An O atom (neighbours Ga at 1.85 Å (which has 4 O), In at 2.03 Å (4 O), In at 2.18 Å (5 O); 2.21 Å from the defect) at an O vacancy (charge +2; the missing O was bonded to 3 In and 1 Ga; nearest metals In at 2.2 Å, In at 2.3 Å, In at 2.5 Å, Ga at 2.6 Å and Ga at 3.1 Å) in a-In–Ga–Zn–O with cation ratio In:Ga:Zn = 2:1:3 was studied in r²SCAN with a full core hole (remark: such values missed their lab check; a learned potential made the glass), where its shift of the onset of the O K-edge absorption (relative to the same atom without the defect) equals 0.19 eV and its shift of the centroid of the O K-edge absorption (relative to the same atom without the defect) equals -0.04 eV.

Within r²SCAN with half a core hole, an O atom (neighbours Zn at 2.00 Å (which has 5 O), In at 2.09 Å (6 O), In at 2.12 Å (6 O); 2.66 Å from the defect) at an O vacancy (charge +2; the missing O was bonded to 4 In; nearest metals In at 2.0 Å, In at 2.5 Å, In at 2.9 Å, In at 3.0 Å and Zn at 3.2 Å) in amorphous indium-zinc oxide (5:1 In:Zn) (remark: such values missed their lab check; a learned potential made the glass; includes a lasting rearrangement of the glass) is found to have a shift of the onset of the O K-edge absorption (relative to the same atom without the defect) of -0.37 eV and a shift of the centroid of the O K-edge absorption (relative to the same atom without the defect) of -0.09 eV.

An O atom (neighbours Ga at 1.85 Å (which has 4 O), Ga at 1.89 Å (4 O), Ga at 1.98 Å (3 O); 3.07 Å from the defect) at an O vacancy (charge 0; the missing O was bonded to 1 Ga and 3 Zn; nearest metals Zn at 1.6 Å, Ga at 1.6 Å, Zn at 1.8 Å, Ga at 3.0 Å and Zn at 3.0 Å) in amorphous gallium-zinc oxide (1:1 Ga:Zn) was studied in r²SCAN with half a core hole (remark: such values missed their lab check; a learned potential made the glass), where its shift of the onset of the O K-edge absorption (relative to the same atom without the defect) equals -0.48 eV and its shift of the centroid of the O K-edge absorption (relative to the same atom without the defect) equals -0.08 eV.

Within LAK with a full core hole on r²SCAN geometries, an O atom (neighbours Ga at 1.77 Å (which has 3 O), Zn at 1.98 Å (4 O), Zn at 2.04 Å (4 O); 3.35 Å from the defect) at an O vacancy (charge +2; the missing O was bonded to 1 Ga and 2 Zn; nearest metals Zn at 1.7 Å, Ga at 2.6 Å, Zn at 3.1 Å, Zn at 3.2 Å and Ga at 3.3 Å) in amorphous gallium-zinc oxide (1:2 Ga:Zn) (remark: such values missed their lab check; a learned potential made the glass) is found to have a shift of the onset of the O K-edge absorption (relative to the same atom without the defect) of -1.32 eV and a shift of the centroid of the O K-edge absorption (relative to the same atom without the defect) of -0.30 eV.

Within LAK with a full core hole on r²SCAN geometries, an O atom (of a hydroxyl; neighbours Ga at 1.91 Å (which has 5 O), Ga at 2.07 Å (5 O), In at 2.31 Å (6 O); H at 1.003 Å; 1.0 Å from the defect) at interstitial H (charge +1; as a hydroxyl; nearest metals Ga at 2.3 Å, Ga at 2.5 Å, Ga at 2.6 Å, In at 2.8 Å and In at 2.9 Å) in amorphous indium-gallium oxide (1:2 In:Ga) (remark: such values missed their lab check; a learned potential made the glass) is found to have a shift of the onset of the O K-edge absorption (relative to the same atom without the defect) of 2.10 eV and a shift of the centroid of the O K-edge absorption (relative to the same atom without the defect) of 1.12 eV.

An O atom (neighbours Zn at 1.99 Å (which has 3 O), Ga at 1.99 Å (5 O), Ga at 2.05 Å (5 O), In at 2.20 Å (6 O); 2.74 Å from the defect) at an O vacancy (charge 0; the missing O was bonded to 1 Ga and 2 Zn; nearest metals Ga at 1.5 Å, Zn at 1.7 Å, Zn at 1.9 Å, Ga at 2.7 Å and Ga at 2.7 Å) in InGaZnO4 quenched into the amorphous state at 270 K ps⁻¹ was studied in r²SCAN with a full core hole (remark: such values missed their lab check; a learned potential made the glass; includes a lasting rearrangement of the glass), where its shift of the onset of the O K-edge absorption (relative to the same atom without the defect) equals 0.20 eV and its shift of the centroid of the O K-edge absorption (relative to the same atom without the defect) equals -0.40 eV.

Within r²SCAN with a full core hole, an O atom (neighbours Ga at 1.83 Å (which has 4 O), Zn at 1.97 Å (5 O), In at 2.05 Å (5 O); 3.6 Å from the defect) at an O vacancy (charge 0; the missing O was bonded to 2 Ga and 2 Zn; nearest metals Ga at 1.3 Å, Zn at 1.8 Å, Zn at 2.0 Å, Ga at 2.4 Å and Ga at 3.2 Å) in a-In–Ga–Zn–O with cation ratio In:Ga:Zn = 1:2:1 (remark: such values missed their lab check; a learned potential made the glass; includes a lasting rearrangement of the glass) is found to have a shift of the onset of the O K-edge absorption (relative to the same atom without the defect) of -0.06 eV and a shift of the centroid of the O K-edge absorption (relative to the same atom without the defect) of -0.04 eV.

Within LAK with a full core hole on r²SCAN geometries, an O atom (of a hydroxyl; neighbours Ga at 1.87 Å (which has 4 O), Ga at 1.88 Å (4 O); H at 1.014 Å; 1.01 Å from the defect) at interstitial H (charge +1; as a hydroxyl; nearest metals Ga at 2.3 Å, Ga at 2.4 Å, Ga at 2.7 Å, Ga at 2.8 Å and In at 2.9 Å) in amorphous indium-gallium oxide (1:1 In:Ga) (remark: such values missed their lab check; a learned potential made the glass) is found to have a shift of the onset of the O K-edge absorption (relative to the same atom without the defect) of 2.60 eV and a shift of the centroid of the O K-edge absorption (relative to the same atom without the defect) of 1.35 eV.

Within r²SCAN with a full core hole, an O atom (of a hydroxyl; neighbours Ga at 1.85 Å (which has 4 O), Zn at 2.12 Å (4 O); H at 0.982 Å; 0.98 Å from the defect) at interstitial H (charge +1; as a hydroxyl; nearest metals Ga at 2.3 Å, Zn at 2.4 Å, Zn at 2.8 Å, Ga at 3.0 Å and Ga at 3.3 Å) in amorphous gallium-zinc oxide (5:1 Ga:Zn) (remark: such values missed their lab check; a learned potential made the glass) is found to have a shift of the onset of the O K-edge absorption (relative to the same atom without the defect) of 1.68 eV and a shift of the centroid of the O K-edge absorption (relative to the same atom without the defect) of 0.50 eV.

Within LAK with a full core hole on r²SCAN geometries, an O atom (neighbours Ga at 1.84 Å (which has 4 O), Zn at 1.93 Å (4 O), In at 2.21 Å (6 O); 3.0 Å from the defect) at an O vacancy (charge +2; the missing O was bonded to 1 Ga and 3 Zn; nearest metals Zn at 2.0 Å, Zn at 2.0 Å, Ga at 2.2 Å, Zn at 2.8 Å and Ga at 3.0 Å) in a-In–Ga–Zn–O with cation ratio In:Ga:Zn = 1:3:6 (remark: such values missed their lab check; a learned potential made the glass; includes a lasting rearrangement of the glass) is found to have a shift of the onset of the O K-edge absorption (relative to the same atom without the defect) of -1.19 eV and a shift of the centroid of the O K-edge absorption (relative to the same atom without the defect) of -0.20 eV.

An O atom (neighbours Ga at 1.83 Å (which has 4 O), Ga at 1.87 Å (4 O), Ga at 2.02 Å (6 O); 3.39 Å from the defect) at an O vacancy (charge +2; the missing O was bonded to 1 In and 2 Ga; nearest metals Ga at 2.6 Å, In at 2.7 Å, Ga at 3.1 Å, Ga at 3.3 Å and Zn at 3.4 Å) in a-In–Ga–Zn–O with cation ratio In:Ga:Zn = 1:4:1 was studied in LAK with a full core hole on r²SCAN geometries (remark: such values missed their lab check; a learned potential made the glass; includes a lasting rearrangement of the glass), where its shift of the onset of the O K-edge absorption (relative to the same atom without the defect) equals 0.10 eV and its shift of the centroid of the O K-edge absorption (relative to the same atom without the defect) equals -0.10 eV.

Within r²SCAN with a full core hole, the O atom (of those within 4 Å) whose 1s level changes most at an O vacancy (charge +2) in amorphous indium-gallium oxide (3:1 In:Ga) (remark: such values missed their lab check; a learned potential made the glass; some sites aren't minima in HSE06; some sites include a lasting rearrangement of the glass) is found to have a shift of the onset of the O K-edge absorption (relative to the same atom without the defect, mean over the 6 sites where it's bonded to 3 In) of -0.45 eV, a shift of the onset of the O K-edge absorption (relative to the same atom without the defect, mean over the 6 sites where it's bonded to 3 In and 1 Ga) of 0.01 eV, a shift of the onset of the O K-edge absorption (relative to the same atom without the defect, mean over the 8 sites where it's bonded to 4 In) of -0.13 eV, a shift of the centroid of the O K-edge absorption (relative to the same atom without the defect, mean over 35 sites) of -0.10 eV, a shift of the centroid of the O K-edge absorption (relative to the same atom without the defect, lowest of 35 sites) of -0.66 eV and a shift of the centroid of the O K-edge absorption (relative to the same atom without the defect, highest of 35 sites) of 0.50 eV.